Simulation summary

In3AlN4 (Cm, no. 8), conduction-band electrons by r²SCAN + SOC (remark: The undoped crystal's own electrons and holes change the coefficient by 10 μV/K or more up to 10¹⁸ per cm³ at 900 K, and the second set's often at heavier doping and lower temperature too. Those values hang on the gap, and on giving electrons and holes the same relaxation time. r2SCAN usually makes a gap too narrow. HSE06 gives these bands a gap of 1.42 eV) → Seebeck coefficient at 900 K (doping 1e+18 per cm³) -341 μV/K, Seebeck coefficient at 900 K (doping 1e+19 per cm³) -184 μV/K, Seebeck coefficient at 900 K (doping 1e+20 per cm³) -68 μV/K
Y3Cu3Sb4 (I-43d, no. 220), p-type carriers by HSE06 + SOC → Seebeck coefficient at 900 K (doping 1e+18 per cm³) -89 μV/K, Seebeck coefficient at 900 K (doping 1e+19 per cm³) 238 μV/K, Seebeck coefficient at 900 K (doping 1e+20 per cm³) 284 μV/K, Seebeck coefficient at 900 K (doping 1e+21 per cm³) 112 μV/K
Ag2PdO2 (Immm), electrons by HSE06 + SOC → Seebeck coefficient at 900 K (doping 1e+18 per cm³) -554 μV/K, Seebeck coefficient at 900 K (doping 1e+19 per cm³) -379 μV/K, Seebeck coefficient at 900 K (doping 1e+20 per cm³) -198 μV/K, Seebeck coefficient at 900 K (doping 1e+21 per cm³) -93 μV/K
NH4AgMoS4 (I-4, no. 82), p-type carriers by r²SCAN + SOC (remark: The undoped crystal's own electrons and holes change the coefficient by 10 μV/K or more up to 10¹⁸ per cm³ at 900 K, and the second set's often at heavier doping and lower temperature too. Those values hang on the gap, and on giving electrons and holes the same relaxation time. r2SCAN usually makes a gap too narrow. HSE06 gives these bands a gap of 2.02 eV) → Seebeck coefficient at 900 K (doping 1e+18 per cm³) 788 μV/K, Seebeck coefficient at 900 K (doping 1e+19 per cm³) 608 μV/K, Seebeck coefficient at 900 K (doping 1e+20 per cm³) 410 μV/K, Seebeck coefficient at 900 K (doping 1e+21 per cm³) 211 μV/K
Ba2Ca2BiSbO (I4mm), holes by HSE06 + SOC → Seebeck coefficient at 900 K (doping 1e+18 per cm³) 72 μV/K, Seebeck coefficient at 900 K (doping 1e+19 per cm³) 266 μV/K, Seebeck coefficient at 900 K (doping 1e+20 per cm³) 126 μV/K
Ag2ZnAlF7 (Imma), holes by r²SCAN + SOC (remark: The holes are so heavy that they may hop rather than move in bands, which the calculation assumes) → Seebeck coefficient at 900 K (doping 1e+18 per cm³) 851 μV/K, Seebeck coefficient at 900 K (doping 1e+19 per cm³) 653 μV/K, Seebeck coefficient at 900 K (doping 1e+20 per cm³) 454 μV/K, Seebeck coefficient at 900 K (doping 1e+21 per cm³) 253 μV/K
AlTaO4 (Pbcn), holes by r²SCAN + SOC → Seebeck coefficient at 900 K (doping 1e+18 per cm³) 818 μV/K, Seebeck coefficient at 900 K (doping 1e+19 per cm³) 620 μV/K, Seebeck coefficient at 900 K (doping 1e+20 per cm³) 422 μV/K, Seebeck coefficient at 900 K (doping 1e+21 per cm³) 231 μV/K
CdSO4 (Cmcm, no. 63), conduction-band electrons by HSE06 + SOC → Seebeck coefficient at 900 K (doping 1e+18 per cm³) -532 μV/K, Seebeck coefficient at 900 K (doping 1e+19 per cm³) -336 μV/K, Seebeck coefficient at 900 K (doping 1e+20 per cm³) -154 μV/K
BaLa2ZnO5 (I4/mcm, no. 140), p-type carriers by HSE06 + SOC → Seebeck coefficient at 900 K (doping 1e+18 per cm³) 740 μV/K, Seebeck coefficient at 900 K (doping 1e+19 per cm³) 542 μV/K, Seebeck coefficient at 900 K (doping 1e+20 per cm³) 348 μV/K, Seebeck coefficient at 900 K (doping 1e+21 per cm³) 171 μV/K
HgAl2S4 (I-4, no. 82), conduction-band electrons by HSE06 + SOC → Seebeck coefficient at 900 K (doping 1e+18 per cm³) -478 μV/K, Seebeck coefficient at 900 K (doping 1e+19 per cm³) -284 μV/K, Seebeck coefficient at 900 K (doping 1e+20 per cm³) -121 μV/K
MgCrO4 (C2/m), holes by r²SCAN + SOC (remark: The holes are so heavy that they may hop rather than move in bands, which the calculation assumes) → Seebeck coefficient at 900 K (doping 1e+18 per cm³) 836 μV/K, Seebeck coefficient at 900 K (doping 1e+19 per cm³) 638 μV/K, Seebeck coefficient at 900 K (doping 1e+20 per cm³) 440 μV/K, Seebeck coefficient at 900 K (doping 1e+21 per cm³) 241 μV/K
In2S3 (Cmc21), holes by r²SCAN + SOC → Seebeck coefficient at 900 K (doping 1e+18 per cm³) 797 μV/K, Seebeck coefficient at 900 K (doping 1e+19 per cm³) 598 μV/K, Seebeck coefficient at 900 K (doping 1e+20 per cm³) 400 μV/K, Seebeck coefficient at 900 K (doping 1e+21 per cm³) 201 μV/K